Calculated properties

| crystal | space group | case | method | remark | result |
|---|---|---|---|---|---|
| ZrAu₂Ga | Fm-3m | Cd atom occupying an Au lattice site (Cd_{Au}), 1 in every 16 substituted | DFT-PBEsol | - | electronic density of states near the Fermi level (within about 0.4 eV) 0.392 states/eV per atom |
| La₂PdGe₂ | C2/m | (010)-oriented surface, film thickness 6.6 Å | DFT-PBEsol | - | vacuum work function 3.4 eV |
| Zn₂InMg | P-1 | - | DFT (LDA) | - | electronic density of states near the Fermi level (within about 0.4 eV) 0.322 states/eV per atom |
| V2SnO6 | P-31m | neutral Li interstitial, 27-atom cell, from the pure elements | DFT-PBEsol | - | ΔEf -1.3 eV |
| Ga5AlP4As2 | Pm | Pb substituting for Ga (site 3 of 5), 5% Pb | hybrid DFT (HSE06) | - | calculated largest energy gap near the Fermi level 1.416 eV; calculated HOMO-LUMO gap 0.000 eV |
| La₁₄AlSn | P4/mmm | - | r²SCAN+SOC | - | electronic density of states near the Fermi level (within about 0.4 eV) 1.280 states/eV per atom |
| HfTi4N | P-1 | neutral Ti vacancy (13-fold site), 36-atom cell | rev-vdW-DF2 | - | electronic density of states near the Fermi level (within about 0.4 eV) 1.006 states/eV per atom |
| In₄GaP₄As | Imm2 | (100)-oriented surface, film thickness 6.2 Å | hybrid DFT (HSE06) | - | nearest-neighbor distance averaged over all atoms 2.500 angstrom; distance between the top and bottom atomic planes of the slab 4.816 angstrom; shortest interatomic distance 2.368 angstrom |
| InAl₂N₂P | Cm | As atom occupying a N lattice site (As_{N}) (site 3 of 4), 1 in every 12 substituted | hybrid DFT (HSE06) | doubtful: it includes the strain energy of another functional's geometry | energy of substitution 1.4 eV |
| ZrSeTe | C2/m | isolated sheet, 1-layer slab | rev-vdW-DF2 | - | vacuum work function 5.2 eV |
| InGaAl3Sb5 | Imm2 | (010) surface, 6.6 Å film | hybrid DFT (HSE06) | - | electron affinity (EA) 4.6 eV |
| Mn2RhAuSb2 | P-4m2 | - | PBEsol+SOC | - | largest atomic spin magnetic moment 3.809 μ_B; largest absolute orbital contribution to an atom's magnetic moment 0.030 μ_B |
| Ba₂HgP₂ | Cmc2₁ | - | WC | doubtful: it includes the strain energy of another functional's geometry | formation energy -0.9 eV atom⁻¹ |
| NbAu6Ni | P4/mmm | - | DFT-PBEsol | - | electronic density of states near the Fermi level (within about 0.4 eV) 1.157 states/eV per atom; largest atomic spin magnetic moment 0.000 μ_B |
| Ca4Pd2N | I4/mmm | neutral N vacancy, 35-atom cell | DFT (r2SCAN) | - | electronic density of states near the Fermi level (within about 0.4 eV) 0.450 states/eV per atom |
| beta-TiCu₄ | - | (100)-oriented surface, film thickness 8.9 Å | HISS | - | calculated E_gap 0.0 eV |
| K₂HgTe₂ | C2/m | - | SG4 | - | effective mass of electrons 0.32 m₀ |
| SrMg5In2 | Immm | - | DFT (r2SCAN) | - | volume 27 Å3/atom |
| Sr2PdSn3 | Fmmm | Li substituting for Pd, 1 in 4 | DFT-PBEsol | - | electronic density of states near the Fermi level (within about 0.4 eV) 0.439 states/eV per atom |
| ScSb₃Se₆ | P1 | neutral missing Se atom (v_{Se}) (site 2 of 6), 30-atom supercell, elemental reference states | r²SCAN+D3(BJ) | doubtful: it includes the strain energy of another functional's geometry | ΔEf 2.1 eV |
| RbAg3Se2 | P-3m1 | - | hybrid DFT (HSE06) | - | calculated largest energy gap near the Fermi level 2.709 eV; calculated HOMO-LUMO gap 2.709 eV |
| LuCuO₂ | P6₃/mmc | - | DFT (r2SCAN) | - | unit-cell edge length a 3.427 angstrom; c-axis lattice parameter 11.38 angstrom |
| Sc₅As₄Se | I4/m | (110)-oriented surface, film thickness 6.0 Å | DFT-PBEsol | - | E_surf 1.3 J/m^2 |
| Ti4BiN2S | P-6m2 | Sn substituting for Ti (site 1 of 2), 1 in 16 | r²SCAN-L | doubtful: it includes the strain energy of another functional's geometry | energy of substitution 5.9 eV |